At the LAK ΔSCF on r2SCAN geometries level, an O atom (neighbours Ga at 1.85 Å (which has 4 O), In at 2.11 Å (5 O), In at 2.12 Å (6 O)) in InGaZnO₄ (amorphous, low density, 4.75 g/cm³) (no defects, quench #8) (remark: not checked against measurements; a learned potential made the glass) shows an O 1s XPS binding energy shift vs. the mean over O atoms in the defect-free film of -0.13 eV.